{"compound": "AlSc2YN4", "space_group": "P1, triclinic", "method": "DFT (LDA)", "ΔE_mix vs. C2/m YSc3N4 and C2/m YAl3N4 [meV atom⁻¹]": 64.88}